Crystal & System & Theory & Remark & Result \\
\hline
freestanding (001)-oriented antipolar Pbca Hf$_{0.5}$Zr$_{0.5}$O$_{2}$ thin film with a thickness of 6 cation layers & Miller indices referred to a 10.0 × 5.2 × 5.1 Å cell, alternating Hf and Zr planes, 2 H$_{2}$O adsorbed per 53 Å² cell on each surface & one-shot HSE06 on r2SCAN+rVV10 orbitals and geometries & the same calculation in r2SCAN+rVV10 missed its lab check; the bare film is only metastable & ΔE$_{ads}$ per H$_{2}$O vs. the bare slab (exothermic if negative) -2.153 eV \\
a free-standing (001) film of 4 cation layers cut from polar orthorhombic (Pca21) HfO2 & polar axis c, 1×2 cell, with 1 × (O²⁻ added on the positive face and O²⁻ taken off on the negative face) per 52 Å² cell & r2SCAN+rVV10 & not checked against measurements; it may have no barrier to the lower form; rough, as the bare film leaves this phase; only metastable & energy of the modified slab minus that of the bare slab, per pair of charges added to the faces 2.544 eV \\
a free-standing (100) film of 4 cation layers cut from polar orthorhombic (Pca21) ZrO2 & polar axis c, with 2 × (O replaced by 2 F) on each face per 26 Å² cell & LDA on r2SCAN+rVV10 geometries & not checked against measurements; the bare film is only metastable & substitution energy per O replaced with 2 F, relative to the clean slab, with HF as reactant and H$_{2}$O as by-product (negative if exothermic) -2.566 eV \\